First-principles data

m-HfO2, selenium-on-oxygen substitution, O site surrounded by 4 Hf atoms averaging 2.20 Å away, m_tot(q = +4) = 0 μB, m_tot(q = +3) = 1 μB, q = +3 not in its ground-state configuration
functional: DD-r2SCAN
remark: it has rearranged away from the named sites; one charge is never the lowest (negative U); an unsure charge correction; the host also self-traps holes; such barriers missed their lab check, and real ones can be far lower
classical thermal barrier for hole capture from the 1D configuration-coordinate model, starting charge state +3: 0.10 eV
Marcus activation energy for hole capture by the defect in charge state +3: 0.08 eV